Calculations on gaseous Co(tmeda) (name: (tetramethylethylenediamine)cobalt) with G0W0@ωB97X-D3(BJ)//ωB97X-D3(BJ) (remark: not checked against measurements; a ground state's spin is unsure) yield a BE of occupied level 13 (levels counted from the highest, degeneracies grouped) of 12.8 eV, a BE of occupied level 14 (levels counted from the highest, degeneracies grouped) of 13.4 eV, a BE of occupied level 15 (levels counted from the highest, degeneracies grouped) of 13.6 eV, a BE of occupied level 16 (levels counted from the highest, degeneracies grouped) of 13.9 eV, a BE of occupied level 17 (levels counted from the highest, degeneracies grouped) of 14.5 eV and a BE of occupied level 18 (levels counted from the highest, degeneracies grouped) of 14.7 eV. Calculations on gaseous W(NtBu)2(NMe2)2 (name: bis(tert-butylimido)bis(dimethylamido)tungsten (BTBMW)) with G0W0@ωB97X-D3(BJ)//ωB97X-D3(BJ) (remark: not checked against measurements) yield a BE of occupied level 13 (levels counted from the highest, degeneracies grouped) of 13.6 eV, a BE of occupied level 14 (levels counted from the highest, degeneracies grouped) of 14.8 eV, a BE of occupied level 15 (levels counted from the highest, degeneracies grouped) of 14.9 eV, a BE of occupied level 16 (levels counted from the highest, degeneracies grouped) of 15.2 eV, a BE of occupied level 17 (levels counted from the highest, degeneracies grouped) of 15.3 eV and a BE of occupied level 18 (levels counted from the highest, degeneracies grouped) of 15.6 eV. Calculations on gaseous Si(OMe)3 (name: trimethoxosilicon) with G0W0@ωB97X-D3(BJ)//ωB97X-D3(BJ) (remark: not checked against measurements) yield a BE of occupied level 13 (levels counted from the highest, degeneracies grouped) of 22.6 eV, a BE of occupied level 14 (levels counted from the highest, degeneracies grouped) of 22.9 eV, a BE of occupied level 15 (levels counted from the highest, degeneracies grouped) of 30.9 eV and a BE of occupied level 16 (levels counted from the highest, degeneracies grouped) of 31.7 eV. With G0W0@ωB97X-D3(BJ)//ωB97X-D3(BJ), we obtain for gaseous RuH2(CO)3 (name: tricarbonyldihydridoruthenium) (remark: not checked against measurements) a BE of occupied level 13 (levels counted from the highest, degeneracies grouped) of 35.2 eV. With G0W0@ωB97X-D3(BJ)//ωB97X-D3(BJ), we obtain for gaseous Hf(NMe2)2(OMe) (name: bis(dimethylamido)(methoxo)hafnium) (remark: not checked against measurements) a BE of occupied level 13 (levels counted from the highest, degeneracies grouped) of 15.3 eV, a BE of occupied level 14 (levels counted from the highest, degeneracies grouped) of 15.4 eV, a BE of occupied level 15 (levels counted from the highest, degeneracies grouped) of 16.0 eV, a BE of occupied level 16 (levels counted from the highest, degeneracies grouped) of 19.8 eV, a BE of occupied level 17 (levels counted from the highest, degeneracies grouped) of 21.8 eV and a BE of occupied level 18 (levels counted from the highest, degeneracies grouped) of 22.7 eV. Calculations on gaseous Pt(CO)3(SMe2) (name: tricarbonyl(dimethyl sulfide)platinum) with G0W0@ωB97X-D3(BJ)//ωB97X-D3(BJ) (remark: not checked against measurements) yield a BE of occupied level 13 (levels counted from the highest, degeneracies grouped) of 16.0 eV, a BE of occupied level 14 (levels counted from the highest, degeneracies grouped) of 16.5 eV, a BE of occupied level 15 (levels counted from the highest, degeneracies grouped) of 18.7 eV, a BE of occupied level 16 (levels counted from the highest, degeneracies grouped) of 19.0 eV, a BE of occupied level 17 (levels counted from the highest, degeneracies grouped) of 20.4 eV and a BE of occupied level 18 (levels counted from the highest, degeneracies grouped) of 23.5 eV. With G0W0@ωB97X-D3(BJ)//ωB97X-D3(BJ), we obtain for gaseous GeMe3(OtBu) (name: (tert-butoxy)trimethylgermane) a BE of occupied level 13 (levels counted from the highest, degeneracies grouped) of 18.5 eV. Calculations on gaseous RhF(CO)3 (name: tricarbonylfluororhodium) with G0W0@ωB97X-D3(BJ)//ωB97X-D3(BJ) (remark: not checked against measurements) yield a BE of occupied level 13 (levels counted from the highest, degeneracies grouped) of 20.2 eV, a BE of occupied level 14 (levels counted from the highest, degeneracies grouped) of 20.4 eV, a BE of occupied level 15 (levels counted from the highest, degeneracies grouped) of 32.9 eV, a BE of occupied level 16 (levels counted from the highest, degeneracies grouped) of 35.5 eV and a BE of occupied level 17 (levels counted from the highest, degeneracies grouped) of 36.4 eV. Calculations on gaseous MoSCl (name: chlorosulfidomolybdenum) with G0W0@ωB97X-D3(BJ)//ωB97X-D3(BJ) (remark: not checked against measurements) yield a BE of occupied level 13 (levels counted from the highest, degeneracies grouped) of 20.8 eV and a BE of occupied level 14 (levels counted from the highest, degeneracies grouped) of 24.5 eV. Calculations on gaseous c-C4H6F2 (name: 1,1-difluorocyclobutane) with G0W0@ωB97X-D3(BJ)//ωB97X-D3(BJ) (remark: not checked against measurements) yield a BE of occupied level 13 (levels counted from the highest, degeneracies grouped) of 22.2 eV, a BE of occupied level 14 (levels counted from the highest, degeneracies grouped) of 22.7 eV, a BE of occupied level 15 (levels counted from the highest, degeneracies grouped) of 27.2 eV, a BE of occupied level 16 (levels counted from the highest, degeneracies grouped) of 37.1 eV and a BE of occupied level 17 (levels counted from the highest, degeneracies grouped) of 38.9 eV. With G0W0@ωB97X-D3(BJ)//ωB97X-D3(BJ), we obtain for gaseous Te(tBu) (name: (tert-butyl)tellurium) (remark: not checked against measurements) a BE of occupied level 13 (levels counted from the highest, degeneracies grouped) of 19.7 eV, a BE of occupied level 14 (levels counted from the highest, degeneracies grouped) of 22.6 eV and a BE of occupied level 15 (levels counted from the highest, degeneracies grouped) of 25.6 eV. With G0W0@ωB97X-D3(BJ)//ωB97X-D3(BJ), we obtain for gaseous ScEtCl2 (name: dichloro(ethyl)scandium) (remark: not checked against measurements) a BE of occupied level 13 (levels counted from the highest, degeneracies grouped) of 39.5 eV.